formula, space group, case, method, remark, result
gas-phase reaction Ti(OMe)4 + H2S → Ti(OMe)3(SH) + MeOH, -, -, CCSD(T)//PBE0-D3(BJ), not checked against measurements, ΔH_rxn at 298 K 30.6 kJ mol⁻¹
gas-phase ligand exchange Rh(C2H4)2Cp + Al(CH3)3 → Rh(C2H4)2(CH3) + Al(CH3)2Cp, -, -, PW6B95-D3(BJ)//ωB97X-D3(BJ), not checked against measurements, ΔrH(298 K) 116.9 kJ mol⁻¹
α-cristobalite SiO₂(101) slab bearing 4.9 NH₂ per square nanometer of surface, -, "band of the Si-N stretch of NH2 bonded to Si (mixed with the motion of the slab's own bonds; 7 modes per cell), 1.6 nm² cell", r2SCAN+rVV10, one of several forms of this termination, mean bond distance of the stretching bonds 1.707 angstrom; Cartesian interatomic force constant along the bond 22.6 eV/Å²; contribution of the assigned motion to the band 69 %
"hydroxylated monoclinic HfO2(-111), with 2.3 terminal OH and 2.3 bridging OH per nm²", -, "surface Hf atom (bonded to 6 O, and to C of the adsorbate; 1.5 Å below the adsorbate-free surface's top heavy atom) beside intact adsorbed 1,3-dimethylimidazol-2-ylidene, coverage 0.76 per nm²", HSE06 ΔSCF on r2SCAN+rVV10 geometries, "its lab check passed, but had no case like this; its calibration, in a metal, may not carry over; less sure for a transition metal in a compound", "Hf 4f7/2 core ionization energy (relative to the vacuum level of the surface with no adsorbate, calibrated using one experimental peak) 21.43 eV"
reaction MoCp(CO)2(NO)* → MoCp(CO)(NO)* + CO* on Mo(111), -, -, harmonic transition-state theory on optB88-vdW//rev-vdW-DF2, the same calculation in rev-vdW-DF2 missed its lab check on barriers; it probably has a faster way to split, log10 of the forward rate constant in s⁻¹ at 200 °C 12.0; log10 of the forward rate constant in s⁻¹ at 300 °C 12.3; log10 of the forward rate constant in s⁻¹ at 400 °C 12.4; base-10 logarithm of the per-site reverse rate constant in s⁻¹ at 300 °C and unit coverages 9.8; log10 of the reaction probability per incident gas molecule at 300 °C 0.0
amorphous InGaZnO4 (cooled at 270 K/ps), -, "O atom (bonded to 1 In, 2 Ga and 1 Zn at 1.92 to 2.23 Å), defect-free, quenched sample 1", HSE06 on r2SCAN geometries, such values missed their lab check; a learned potential made the glass, oxygen-17 quadrupolar coupling C_Q -2.55 MHz
3C polytype of SiC (F-43m) with indium substituting for 3.7% of the carbon at a dopant density of 1.8×10²¹ cm⁻³, -, "periodic array of neutral dopants, at the undoped r2SCAN lattice, site symmetry -43m", DFT-r2SCAN, not checked against measurements, average bond length around In 2.264 angstrom; off-site displacement of the indium atom 0.00 angstrom; total moment μ_tot per dopant 0.10 μ_B; average first-shell distance around the replaced atom in the undoped lattice 1.887 angstrom
"Ag at the Cu/α-Al₂O₃ coincidence phase boundary, (111) plane of Cu against the Al-terminated (0001) plane of α-Al₂O₃", -, "substituting for Cu 3.6 Å from the interface plane, one solute atom per 0.72 nm², matched at 13:4 surface cells, rotated by 13.9°, Al2O3 strained by -4.2% and -4.2%", DFT-r2SCAN, "not checked against measurements; an idealized interface, with no sites tried inside the Al2O3; the cell's two interfaces act on each other across the thin layer", E_seg vs. substitutional solute in bulk Cu (E_seg < 0: segregation favored) -0.09 eV
reaction SiBr3I* → SiBr2I* + Br* on Si-terminated ZrSi2(021) (axes c < a < b), -, -, r2SCAN+rVV10//rev-vdW-DF2, "the same calculation in rev-vdW-DF2 missed its lab check; the path may rise further; only an estimate, as no saddle converged", activation energy from the adsorbed reactant 0.03 eV; energy of the activated complex relative to the reactant in the gas phase -0.64 eV
CaF2, Fm-3m, Mg on Ca's site, DFT-r2SCAN, this charge state isn't settled, Bader charge of the Mg atom in charge state +1 1.81 e
non-crystalline In–Ga–Zn oxide with [In]:[Ga]:[Zn] = 5:1:3, -, "In atom (neighbours O at 2.11, 2.18, 2.19, 2.19, 2.28 and 2.52 Å; nearest metal Zn at 3.03 Å; 4.16 Å from the defect) at interstitial H (charge 0; as H on metal; nearest metals Zn at 1.7 Å, In at 2.2 Å, Zn at 2.6 Å, Ga at 3.0 Å and Ga at 3.2 Å)", DFT-r2SCAN, a learned potential made the glass; the structure isn't a minimum in HSE06; this method's Ga and In couplings were 30 to 70% too small in two measured radicals; the isotropic part lacks core polarization; this form is never the stable one in HSE06, isotropic ¹¹⁵In HFCC -30.7 MHz; ¹¹⁵In A-tensor principal value (smallest by absolute value) -27.2 MHz; A_mid(¹¹⁵In) (hyperfine principal value of intermediate magnitude) -32.2 MHz; largest-magnitude principal value of the ¹¹⁵In hyperfine tensor -32.6 MHz
"O-precovered Ru(0001) (0.25 ML, hcp sites, 2×2)", -, "surface Ru atom (bonded to 9 Ru, and to N of the adsorbate; 1.1 Å below the adsorbate-free surface's top heavy atom) beside intact adsorbed pyridine, coverage 0.99 per nm²", r2SCAN on r2SCAN+rVV10 geometries, -, "Bader atomic charge q(Ru) in the electronic ground state 0.14 e; Bader charge on core-ionised Ru, counting the hole's positive charge -0.15 e"
gas-phase reaction V(NHMe)4 → V(NHMe)3 + NHMe, -, -, CCSD(T)//PBE0-D3(BJ), not checked against measurements, "bond dissociation enthalpy, ΔH_298 328.4 kJ mol⁻¹"
bare C54-TiSi2(001), -, "intact adsorbed BCl3, coverage 0.64 per nm²", r2SCAN on r2SCAN+rVV10 geometries, "the thin slab distorts; the surface is metastable, as it has a lower form", work function after adsorption 4.05 eV
gaseous LaF, -, name: lanthanum monofluoride, ωB97M-V//ωB97X-D3(BJ), "spin-contaminated; not a one-electron transition, so may not be a spectrum's first strong band", La(6s) character of the hole left by vertical ionisation 82 %; La(5d) character of the hole left by vertical ionisation 13 %; weight of the vertical-ionisation hole orbital outside the span of the occupied free-atom shells 5 %; r_rms of the orbital vacated on vertical ionisation 2.4 angstrom
polar o-phase of Hf₀.₅Zr₀.₅O₂ (Pca2₁), -, "(111) film at -3% biaxial strain, one quasi-random Hf16Zr16O64 cell, uniform polarization reversal with oxygen crossing the cation planes, through Pbcm", DFT (LDA), not checked against measurements, ferroelectric switching barrier 111.1 meV per formula unit; spontaneous polarization Ps (half the switched charge along c) 64.1 μC/cm²
a bilayer of α-In2Se3 (fourfold side down) on α-In2Se3 (fourfold side up) sliding from AcBbA BaAcB to AcBbA CbBaC stacking, -, "sites lettered from the bottom, anions in capitals", rev-vdW-DF2, not checked against measurements, a (fixed at the monolayer value) 4.057 angstrom
gaseous SiMe2(NH2), -, name: amidodimethylsilicon, ωB97M-V//ωB97X-D3(BJ), -, Si(3p) character of the hole left by vertical ionisation 50 %; N(2p) character of the hole left by vertical ionisation 15 %; Si(3s) character of the hole left by vertical ionisation 14 %; H(1s) character of the hole left by vertical ionisation 7 %; C(2p) character of the hole left by vertical ionisation 6 %; weight of the vertical-ionisation hole orbital outside the span of the occupied free-atom shells 5 %
gas-phase ion-pair formation e⁻ + AlH(NEt2) → Al(NEt2)⁺ + H⁻ + e⁻, -, -, ωB97M-V//ωB97X-D3(BJ), not checked against measurements, reaction threshold energy from thermochemistry at 0 K 8.53 eV
"bare Si(100), with buckled dimers (p(2×2))", -, "F atom (in C2F3O2; bonded to C; one of 3 alike) of reacted CF3COOH (split into C2F3O2 (on Si) and H (on Si)), coverage 0.85 per nm²", r2SCAN ΔSCF on r2SCAN+rVV10 geometries, other products may be lower, "F 1s core ionization energy (relative to the vacuum level of the surface with no adsorbate, calibrated using one experimental peak) 692.52 eV"
α-aluminum oxide, "R-3c, No. 167", "P at the O position, charge -1, no free-carrier scattering, 1e20 defects/cm³, 300 K, relaxation-time approximation", PBEsol (partly with r2SCAN force constants) + T-matrix and Boltzmann transport, the same calculation in r2SCAN missed its lab check on dopants that give free carriers; the defect's scattering is probably a little low, upper cutoff frequency for 50% of the cumulative phonon thermal conductivity 3.8 THz; cutoff phonon mean free path for 50% accumulation of κ_lat 55 nm
Ge(110) covered with hydrogen except at the reacting site, -, "band of the symmetric Si-Cl stretch of Cl bonded to Si (one mode per cell) at the reacting site after the step SiH2Cl2(g) → SiHCl2* + H* (at two bonded surface atoms (bare Ge and bare Ge)), 1.4 nm² cell", DFT-PBEsol, the product may have lower forms, mean bond distance of the stretching bonds 2.063 angstrom
reaction Cu(hfac)* + H* → Cu* + Hhfac* on Al-terminated θ-CuAl2(001), -, "Hhfac: hexafluoroacetylacetone (enol), hfac: hexafluoroacetylacetonate", RPBE//rev-vdW-DF2, "a lower path, on which other bonds change too, may exist", barrier height from the separately adsorbed reactants 1.49 eV
SiBr₄(ads) on clean Rh(111), -, "coverage 1.01 per nm², intact", vdW-DF2, "the same calculation in r2SCAN+rVV10 missed its lab check; at best metastable, as a reacted form is lower in r2SCAN+rVV10", binding energy to the surface (negative if bound) -0.60 eV
amorphous-phase Ga₂O₃, -, "Ga atom (neighbours O at 1.87, 1.92, 1.92 and 1.92 Å; nearest metal Ga at 2.77 Å; 1.81 Å from the defect) at an O vacancy (charge +1; the missing O was bonded to 3 Ga; nearest metals Ga at 1.5 Å, Ga at 1.8 Å, Ga at 2.3 Å, Ga at 3.2 Å and Ga at 3.3 Å)", HSE06 on r2SCAN geometries, not checked against measurements; a learned potential made the glass; this method's Ga and In couplings were 30 to 70% too small in two measured radicals; the isotropic part lacks core polarization; this form is never the stable one in HSE06, isotropic hyperfine parameter for ⁶⁹Ga 750 MHz; ⁶⁹Ga principal hyperfine coupling (smallest in magnitude) 698 MHz; ⁶⁹Ga HFC tensor principal value of intermediate magnitude 702 MHz; largest-magnitude principal value of the ⁶⁹Ga hyperfine tensor 849 MHz
reaction dmbd* → CH3C(CH2)C(CH2)CH2* + H* on Al-terminated RuAl(100), -, "dmbd: 2,3-dimethylbutadiene", harmonic transition-state theory on RPBE//rev-vdW-DF2, -, log10 of the forward rate constant in s⁻¹ at 200 °C -2.0; log10 of the forward rate constant in s⁻¹ at 300 °C 0.5; log10 of the forward rate constant in s⁻¹ at 400 °C 2.3; base-10 logarithm of the per-site reverse rate constant in s⁻¹ at 300 °C and unit coverages 3.1; log10 of the reaction probability per incident gas molecule at 300 °C -9.9
amorphous In-Ga oxide (In:Ga = 1:2), -, "Ga atom (bonded to 4 O; 2.80 Å from the defect) at interstitial H (charge +1; as a hydroxyl; nearest metals Ga at 2.3 Å, In at 2.5 Å, Ga at 2.7 Å, Ga at 2.8 Å and In at 3.1 Å)", HSE06 on r2SCAN geometries, such values missed their lab check; a learned potential made the glass, C_Q(⁷¹Ga) 16.0 MHz
beta-silicon nitride, -, "interstitial C, charge -1, Cs symmetry", PBEsol at r2SCAN's lattice, -, C–N bond length at the defect 1.459 angstrom
the gas-phase dissociative ionization e⁻ + CF3CF2CH3 → CH3CF2 + CF3⁺ + 2 e⁻, -, "parent molecule: 1,1,1,2,2-pentafluoropropane", ωB97M-V//ωB97X-D3(BJ), -, reaction threshold energy from thermochemistry at 0 K 13.08 eV
"atomic N adsorbed on 4H-SiC(0001), with one OH on each top Si atom", -, coverage 1.02 per nm², r2SCAN+rVV10, "an idealized termination; at best metastable, as a reacted form is lower in r2SCAN+rVV10", "adsorbate charge state from Bader charge analysis (net charge, electron gain negative) 0.00 e; adsorption-induced vacuum level shift 0.02 eV; modulus of the adsorbate's Hirshfeld-projected spin magnetic moment 2.93 μ_B"
single Ti atom on freestanding graphene containing a C monovacancy at 6% biaxial tension, -, -, HSE06+rVV10 on r2SCAN+rVV10 geometries, not checked against measurements; leaving the opening costs more, energy barrier for passing through the monolayer from the landing site 1.72 eV
distorted form of the adsorbate-free c-TaN(100) surface, -, "Si atom (in Cl2HSi; bonded to H and 2 Cl, and to Ta of the surface) of reacted SiHCl3 (split into Cl2HSi (on Ta) and Cl (on Ta)), coverage 0.65 per nm²", r2SCAN ΔSCF on r2SCAN+rVV10 geometries, "not checked against measurements; the thin slab distorts; the surface is metastable, as it has a lower form; the slab is probably too thin, so it may be 0.4 eV off; other products may be lower", "Si 2p3/2 core-level shift relative to Si bonded to H and 3 Cl in gas-phase SiHCl₃, with the work function of the adsorbate-free surface added -4.81 eV; initial-state part of the Si 2p3/2 shift (relative to Si bonded to H and 3 Cl in gaseous SiHCl3, after adding the adsorbate-free surface's work function) -1.79 eV; final-state (screening) part of the Si 2p3/2 shift (relative to Si bonded to H and 3 Cl in gaseous SiHCl3, after adding the adsorbate-free surface's work function) -3.02 eV"